Benchmark for CaZn13 (Fm-3c)

Formation energy: calculated: r²SCAN -0.189 eV/atom | lab: -240 kJ/mol, or -0.178 eV/atom (formation enthalpy, D23)